Simulation summary

According to GGA-PBEsol, Ag4PdSr (P-6m2) has a ρ(300 K) of 6.6 μΩ cm. According to r²SCAN, Fe3WSi2 (P4/mmm) (+1.5% strain applied along the [100] axis) has a lowest optical-branch frequency at the BZ center (negative for an imaginary mode) of 128.8 cm^-1. According to HSE, HfBi2CaO6 (R3) has a computed band gap Eg of 4.40 eV. At the GGA-PBEsol level, strontium titanium oxide (R-3) (biaxial ε∥ = -1.5%, (10-10) plane) shows a total (electronic + ionic) dielectric constant of 16.5. Experiment gives unstrained SrTiO3 (Pm-3m) a static permittivity of 300 (microwave).